Calculated properties

thermal ALD of Ru on Ru(0001) from Ru(C2H5)Cp(CO)2, then O2, then CH3OH, doses: 10 Pa for 2 s then 100 Pa for 10 s then 100 Pa for 10 s, with 5 s purges / a mean-field microkinetic model on rev-vdW-DF2 (worse than guessing on published processes) (remark: this model missed its lab check; the model has no sink for the precursor's carbon, so any that stays limits growth; self-limited growth) / net areal density of Ru atoms added per cycle at 300 °C: 2.6 atoms/nm² / net areal density of Ru atoms added per cycle at 400 °C: 1.8 atoms/nm²